Calculated properties

Q: What does r²SCAN+D3(BJ) give for C12H12N2Te2 (space group P-1) (uniaxially strained by +2.4% along [001])?
A: The calculated smallest direct gap is 1.561 eV.

Task: estimate the r2SCAN result for Nb2CSb MAX phase.
Answer: elastic stiffness constant C33 285.7 GPa, elastic stiffness constant C44 115.0 GPa, ν_H 0.300, longitudinal acoustic velocity (polycrystalline average) 5.880 km s⁻¹, transverse elastic wave velocity in the polycrystal 3.141 km s⁻¹ and Debye temperature derived from elastic moduli 414.8 K

Q: What does HSE06 give for SrMgO4 (space group C2) (+0.5% (100) biaxial strain)?
A: The strong optical absorption onset E_onset at 10 μm⁻¹ is 5.641 eV, the R(589 nm) is 6.602 %, the refractive index at a wavelength of 589 nm is 1.692, the optical constant k at λ = 589 nm is 0.000, the refractive index at a wavelength of 193 nm is 1.938 and the optical constant k at λ = 193 nm is 0.213.

Q: What does SCAN give for CaPdAuGa2 (space group I-4m2) (at 2.5 GPa)?
A: The density of states within about 0.2 eV of the Fermi energy is 0.421 states/eV per atom.

Task: estimate the PBEsol+DMFT result for MnAl (space group Pm-3m) (+1% biaxial strain in the (110) plane, other dimensions held).
Answer: largest local d moment surviving at long times in the paramagnet 2.546 Bohr magnetons and highest instantaneous on-site magnetic moment of the d electrons 2.951 Bohr magnetons

Task: estimate the r2SCAN result for A15 Mo3Si (-1.5% (001) biaxial strain).
Answer: R(589 nm) 58.19 %, refractive index at a wavelength of 589 nm 4.388, optical constant k at λ = 589 nm 3.599, refractive index at a wavelength of 193 nm 1.804 and optical constant k at λ = 193 nm 2.636

Task: estimate the r²SCAN+rVV10 result for Sc2Si4O11 (space group P-1) (at 1.5 GPa).
Answer: average electron effective mass 1.37 mₑ

Task: estimate the r²SCAN+D3(BJ) result for V3Se4Te2 (space group P3m1).
Answer: enthalpy of formation -0.65 eV/atom

Task: estimate the HSE06+D3 result for InSe (space group C2/m).
Answer: a-axis lattice constant 11.52 Å, unit cell dimension b 4.074 Å, unit cell dimension c 5.110 Å, density 5.697 g/cc, average distance from each atom to its closest neighbor 2.663 Å and β (conventional cell) 109.6 °
Experiment gives InSe (phase not stated) a density of 5560 kg/m³.

Task: estimate the GAM result for HfIr (space group P4/mmm).
Answer: Debye temperature derived from elastic moduli 265.0 K

Q: What does PET-OMat-S+D3(BJ) (machine-learned potential) give for stannite Cu2CdGeSe4 (space group I-42m) (-1.5% (100) biaxial strain)?
A: The strain energy per atom is 1.811 meV per atom and the average in-plane stress (tensile positive) is -0.845 GPa.

Task: estimate the BLYP result for La2Mn2Al2C (space group C2/m).
Answer: calculated band gap E_g 0.00 eV